With LAK on r2SCAN geometries, we obtain for a Ga atom (bonded to 4 O; 3.64 Å from the defect) at interstitial H (charge -1; as H on metal; nearest metals Zn at 1.7 Å, In at 1.9 Å, Ga at 3.1 Å, Ga at 3.4 Å and Zn at 3.4 Å) in low-density non-crystalline InGaZnO4 (mass density 5.53 g/cm³) (remark: such values missed their lab check; a learned potential made the glass; usually not the lowest form at this charge) a nuclear quadrupole coupling constant C_Q of ⁷¹Ga of 15.3 MHz.